Computed values

the reaction O3* → O2* + O* on Rh(111) precovered with 1.3 (Cp) per nm², 1.57 nm² cell; optB88-vdW//rev-vdW-DF2 (remark: the same calculation in rev-vdW-DF2 missed its lab check on clean surfaces' barriers; no saddle, as the path falls straight to the products; a reactant or product has no intact minimum); energy of the proposed path's top above the separately adsorbed products 2.23 eV; energy of the proposed path's top relative to the gas-phase reactant -3.25 eV
SiH2Cl2* → SiHCl2* + H* on Ni/Si-terminated NiSi(111) with 1.9 (Cp) per nm² already adsorbed, simulation cell of 1.54 nm² in the surface plane; RPBE//rev-vdW-DF2 (remark: getting through the layer probably has a higher barrier; no saddle, as the path falls straight to the products); energy of the proposed path's top above the separately adsorbed products 1.36 eV; energy of the proposed path's top relative to the gas-phase reactant 0.28 eV
SiH4* scission to SiH3* + H* over Ni-terminated δ-phase Ni2Si (100) (lattice axes b < a < c) carrying 5.7 preadsorbed CO per nm², simulation cell of 1.05 nm² in the surface plane; RPBE//rev-vdW-DF2 (remark: the layer rearranges into a higher form than its reference, and a lower one may exist; no saddle was found on the path; the top lies below the separated reactants or products); energy of the proposed path's top above the separately adsorbed products -0.05 eV; energy of the proposed path's top relative to the gas-phase reactant -0.54 eV; energy of the proposed path's top less that on the clean surface, both relative to the gas 0.54 eV